Cs₂NbO₃F (space group I4mm) / vdW-DF3-opt1 / hole eff. mass (directional harmonic avg.) 1.690 m_e
cubic perovskite barium metasilicate / optPBE-vdW (remark: doubtful) / hole eff. mass (directional harmonic avg.) 0.970 m_e
MoGaOCl₄ (space group C2) / rVV10 / hole eff. mass (directional harmonic avg.) 1.137 m_e / largest local spin magnetic moment μ_spin 0.455 μB
MgZn2CdTe4 (space group Pm) / AM05+U / hole eff. mass (directional harmonic avg.) 0.277 m_e
sodium bismuth selenide (NaBiSe₂) (space group R3m) / LDA / hole eff. mass (directional harmonic avg.) 0.751 m_e
calcium gallium aluminum telluride (CaGaAlTe₄) (space group P4/nbm) / r2SCAN / hole eff. mass (directional harmonic avg.) 0.503 m_e
CuAlSeS (space group Pm) / optB88-vdW (remark: doubtful) / hole eff. mass (directional harmonic avg.) 0.991 m_e
calcium scandium tantalum oxide (Ca₂ScTaO₆) (space group Fm3̄m) / TASK (remark: doubtful) / hole eff. mass (directional harmonic avg.) 1.320 m_e